Simulation summary

Q: What does r2SCAN+rVV10 give for Hf at the coincidence interface of Cu(111) with two sheets of graphene (one solute atom per 0.66 nm², matched at 12:13 surface cells, rotated by 16.1°, graphene strained by -1.5% and -1.5%) (remark: not checked against measurements; an idealized interface, with no sites tried inside the graphene)?
A: The free-surface segregation energy from a substitutional site in bulk Cu (negative if bound) (solute on the graphene fracture surface) is 4.90 eV.

Task: estimate the DFT (r2SCAN) result for interfacial P at coincident Cu(111)/w-AlN(0001) (Al-terminated) (solute coverage 1 atom per 0.72 nm², 13:9 coincidence cell, 13.9° rotation, AlN strained -2.2% and -2.2%) (remark: not checked against measurements; an idealized interface, with no sites tried inside the AlN; the conductor would break within itself first).
Answer: free-surface segregation energy from a substitutional site in bulk Cu (negative if bound) (solute on the Cu fracture surface) -1.00 eV

Task: estimate the DFT (r2SCAN) result for Hf at the Cu(111)/TaN(0001) coincidence interface with N-terminated WC-type TaN (solute coverage 1 atom per 0.66 nm², 4:3 coincidence cell, 30° rotation, TaN strained -0.6% and -0.6%) (remark: not checked against measurements; an idealized interface, with no sites tried inside the TaN; may depend strongly on the coverage; the two sides sheared, so it depends on the coverage; the fracture surfaces are metastable).
Answer: free-surface segregation energy from a substitutional site in bulk Cu (negative if bound) (solute on the TaN fracture surface) -4.09 eV

Task: estimate the DFT (r2SCAN) result for Ir segregant at the N-terminated Cu(111)/TiN(111) coincidence interface (solute coverage 1 atom per 0.66 nm², 4:3 coincidence cell, 30° rotation, TiN strained -2.4% and -2.4%) (remark: not checked against measurements; an idealized interface, with no sites tried inside the TiN).
Answer: free-surface segregation energy from a substitutional site in bulk Cu (negative if bound) (solute on the Cu fracture surface) 0.16 eV